Simulation summary

1. o-HfO₂ (No. 29), C(O)–Sr(Hf) pair, charge +1, at a 3-fold site of O, C1 symmetry, local vibrational mode: the highest of 2: PBEsol at r2SCAN's lattice (remark: its lab check passed, but had no case like this) harmonic wavenumber 1072 1/cm
2. Q³ α-cristobalite SiO₂(101) surface (4.9 SiOH nm⁻²), band of the bend of CH bonded to two C and Ru (mixed with the C-C stretch of CH bonded to two C and Ru; the 4th highest in wavenumber of 8 such; 2 modes per cell) at the reacting site after the step Ru(chd)(CO)3 → Ru(chd)(CO)2* + CO (chd = 1,3-cyclohexadiene), 1.6 nm² cell: rev-vdW-DF2 (remark: such values missed their lab check in r2SCAN+rVV10; the product may have lower forms) harmonic vibrational frequency (intensity-weighted average) 1072 1/cm
3. diamond-cubic Ge (Fd-3m), As on Ge's site next to P on Ge's site, at the measured lattice, charge 0, C3v symmetry, local vibrational mode: the only one, 2-fold degenerate: HSE06 harmonic vibrational frequency (64-site supercell, single k-point) 401 1/cm
4. Ru(0001) with no preadsorbed species, band of the antisymmetric deformation of CH3 bonded to N (mixed with the umbrella of CH3 bonded to N; the higher in wavenumber of 2 such; 2 modes per cell) at the reacting site before the step NMe2* → MeN=CH2* + H* (earlier: NMe2 is adsorbed alone), 1.0 nm² cell: rev-vdW-DF2 (remark: such values missed their lab check in r2SCAN+rVV10) harmonic vibrational frequency (intensity-weighted average) 1443 1/cm
5. β-Si3N4(10-10) with 4.5 NH2 and 4.5 NH per nm², band of the rock of CH3 bonded to Si (the highest in wavenumber of 3 such; 3 modes per cell) at the reacting site after the step N-H* + SiMe3(NMe2) → N-SiMe3* + HNMe2, 1.3 nm² cell: rev-vdW-DF2 (remark: such values missed their lab check in r2SCAN+rVV10; the product may have lower forms) harmonic vibrational frequency (intensity-weighted average) 837 1/cm
6. amorphous InGaZnO4 with 6.9 OH per nm², band of the symmetric C-H stretch of CH3 bonded to C (one mode per cell) at the reacting site after the step O-H* + ZnEt2 → O-ZnEt* + C2H6, 1.2 nm² cell: r2SCAN+rVV10 (remark: such values missed their lab check in r2SCAN+rVV10; one small patch, and a learned potential made the glass; noisy force constants; the product may have lower forms) harmonic wavenumber 2988 1/cm, anharmonic frequency (Morse estimate) 2855 1/cm, harmonic wavenumber ν̃ of the deuterated analogue (D instead of H) 2146 1/cm
7. otherwise H-terminated Si(110), band of the umbrella of SiH3 bonded to Si (one mode per cell) at the reacting site after the step SiH3CH3(g) → SiH3* + CH3* (at two bonded surface atoms (bare Si and bare Si)), 1.3 nm² cell: rev-vdW-DF2 (remark: the product may have lower forms) harmonic wavenumber 838 1/cm
8. hydroxylated α-Al₂O₃(0001) surface with 15.3 bridging OH groups per nm², band of the O-H stretch of weakly hydrogen-bonded OH bonded to two Al (the higher in wavenumber of 2 such; one mode per cell) at the reacting site before the step O-H* + O-SiMe2(NMe2)* → (O)2SiMe2* + HNMe2 (earlier: SiMe2(NMe2)2 binds at O-H and loses NMe2 as HNMe2), 1.4 nm² cell: rev-vdW-DF2 (remark: such values missed their lab check in r2SCAN+rVV10) harmonic wavenumber 3756 1/cm